Simulation summary

We ran r2SCAN+rVV10 with HSE06 band edges on the orthorhombic Cu₂MgSiS₄(010)/rhombohedral RbTbSe₂(0001) interface (remark: 4f levels left out) and found that its valence offset (film less substrate) is -2.89 eV and its conduction offset (film less substrate) is -2.32 eV.